DFT results

Crystal	Symmetry	Method	Result
GaRh₃	Pmmn	r²SCAN	n(Rh 4d) per atom summed over filled states 8.2; DOS-weighted average of E − E_F over occupied Rh 4d states -2.88 eV; n(Ga 4s) per atom summed over filled states 1.1; DOS-weighted average of E − E_F over occupied Ga 4s states -7.52 eV; n(Ga 4p) per atom summed over filled states 2.1; DOS-weighted average of E − E_F over occupied Ga 4p states -4.13 eV
AcZn₃Rb₂F₁₂	R-3m	r²SCAN	n(Ac 5f) per atom summed over filled states 0.4; DOS-weighted average of E − E_F over occupied Ac 5f states -2.64 eV; n(F 2p) per atom summed over filled states 5.7; DOS-weighted average of E − E_F over occupied F 2p states -2.32 eV
Cu₄Pt₅Fe	P4/mmm	r²SCAN	n(Fe 3d) per atom summed over filled states 6.5; DOS-weighted average of E − E_F over occupied Fe 3d states -3.54 eV; n(Pt 5d) per atom summed over filled states 9.1; DOS-weighted average of E − E_F over occupied Pt 5d states -3.18 eV; n(Cu 3d) per atom summed over filled states 9.7; DOS-weighted average of E − E_F over occupied Cu 3d states -2.34 eV
Pd₄MgSr₂P₃	P-4m2	r²SCAN	n(Pd 4d) per atom summed over filled states 9.4; DOS-weighted average of E − E_F over occupied Pd 4d states -3.54 eV; n(P 3p) per atom summed over filled states 4.1; DOS-weighted average of E − E_F over occupied P 3p states -3.71 eV
IrNiMg₂As₂	Ibam	r²SCAN	n(As 4p) per atom summed over filled states 4.2; DOS-weighted average of E − E_F over occupied As 4p states -4.50 eV
Nb₃Rb₂Cl₉	C2/m	r2SCAN+rVV10	n(Rb 4p) per atom summed over filled states 6.0; mean energy of the filled rubidium 4p states measured from the valence band edge -10.75 eV; n(Nb 4d) per atom summed over filled states 3.8; mean energy of the filled niobium 4d states measured from the valence band edge -3.08 eV; n(Cl 3p) per atom summed over filled states 5.4; mean energy of the filled chlorine 3p states measured from the valence band edge -4.20 eV
GaNiFe	P3m1	r²SCAN	n(Ga 4p) per atom summed over filled states 2.6; DOS-weighted average of E − E_F over occupied Ga 4p states -4.29 eV
manganese(IV) carbonate	P2₁/c	r2SCAN+U	n(Mn 3d) per atom summed over filled states 4.8; mean energy of the filled manganese 3d states measured from the valence band edge -4.11 eV; n(C 2p) per atom summed over filled states 1.4; mean energy of the filled carbon 2p states measured from the valence band edge -6.11 eV; n(O 2p) per atom summed over filled states 4.7; mean energy of the filled oxygen 2p states measured from the valence band edge -3.40 eV
SnRh₈Ge₂	Immm	r²SCAN	n(Ge 4s) per atom summed over filled states 1.4; DOS-weighted average of E − E_F over occupied Ge 4s states -9.69 eV; n(Ge 4p) per atom summed over filled states 2.7; DOS-weighted average of E − E_F over occupied Ge 4p states -4.40 eV
NaK₂AsO₄	P2₁/m	r²SCAN	n(K 3p) per atom summed over filled states 6.0; mean energy of the filled potassium 3p states measured from the valence band edge -11.62 eV; n(As 4s) per atom summed over filled states 0.5; mean energy of the filled arsenic 4s states measured from the valence band edge -7.23 eV; n(As 4p) per atom summed over filled states 1.2; mean energy of the filled arsenic 4p states measured from the valence band edge -3.75 eV
Zn₁₁Yb₃	Immm	r²SCAN	n(Yb 5d) per atom summed over filled states 2.9; DOS-weighted average of E − E_F over occupied Yb 5d states -2.97 eV; n(Yb 4f) per atom summed over filled states 13.7; DOS-weighted average of E − E_F over occupied Yb 4f states -0.34 eV; n(Zn 3d) per atom summed over filled states 10; DOS-weighted average of E − E_F over occupied Zn 3d states -7.54 eV
BiSn₂Ga	R3m	r2SCAN+rVV10	n(Sn 5p) per atom summed over filled states 2.3; DOS-weighted average of E − E_F over occupied Sn 5p states -3.17 eV; n(Bi 6s) per atom summed over filled states 1.8; DOS-weighted average of E − E_F over occupied Bi 6s states -10.83 eV; n(Bi 6p) per atom summed over filled states 3.1; DOS-weighted average of E − E_F over occupied Bi 6p states -2.76 eV